Calculated properties

formula & space group & case & theory & remark & result \\
\hline
Co3NiSi4 & R3 & -3% biaxial strain in the (0001) plane, other dimensions held & PBEsol & - & average DOS within approximately ±0.2 eV of the Fermi level 0.379 states/eV per atom; mean in-plane stress (negative in compression) -19.57 GPa \\
MnFeNi$_6$ & P4/mmm & - & PBE & - & average DOS within approximately ±0.2 eV of the Fermi level 0.723 states/eV per atom; spin polarisation of the electronic states near the Fermi level -41.90 %; maximum local spin moment 3.363 Bohr magnetons \\
TiNbCo4 & F-43m & - & PBE & - & average DOS within approximately ±0.2 eV of the Fermi level 1.468 states/eV per atom; spin polarisation of the electronic states near the Fermi level -10.73 %; maximum local spin moment 0.399 Bohr magnetons \\
TiVN2 & Pmm2 & +1% biaxial strain in the (010) plane & LDA & - & average DOS within approximately ±0.2 eV of the Fermi level 0.771 states/eV per atom; mean magnitude of the group velocity on the Fermi surface 2.177 10⁵ m/s; strain energy 4.016 meV atom⁻¹; mean in-plane stress (negative in compression) 7.519 GPa \\
Mg$_2$Ag$_3$In$_3$ & P-6m2 & +1.2% biaxial strain parallel to (0001) & LDA & - & average DOS within approximately ±0.2 eV of the Fermi level 0.276 states/eV per atom; strain energy 1.838 meV atom⁻¹; mean in-plane stress (negative in compression) 1.299 GPa \\
Ru & - & - & PBEsol & doubtful & average DOS within approximately ±0.2 eV of the Fermi level 0.771 states/eV per atom \\
MnCoB$_4$ & Pmm2 & - & r2SCAN & - & average DOS within approximately ±0.2 eV of the Fermi level 0.241 states/eV per atom \\
CuGeO$_2$ & P4/nmm & external pressure of 5 GPa & LDA & - & average DOS within approximately ±0.2 eV of the Fermi level 0.382 states/eV per atom \\
WReS4 & P-6m2 & on the lattice of WReSe4 & PBE & - & average DOS within approximately ±0.2 eV of the Fermi level 0.438 states/eV per atom \\
HfSeTe & - & sheet, -1% in-plane biaxial strain & PBEsol & - & average DOS within approximately ±0.2 eV of the Fermi level 0.274 states/eV per atom; strain energy 1.412 meV atom⁻¹; average in-plane stress σ$_{2D}$ (+ tensile, − compressive) -0.503 N/m \\
ZrRuC & P-62m & - & r2SCAN+rVV10 & - & average DOS within approximately ±0.2 eV of the Fermi level 0.468 states/eV per atom \\
TiNbSiGe & Pmm2 & +2% biaxial strain parallel to (001) & PBE & - & average DOS within approximately ±0.2 eV of the Fermi level 0.578 states/eV per atom; strain energy 11.94 meV atom⁻¹; mean in-plane stress (negative in compression) 5.604 GPa \\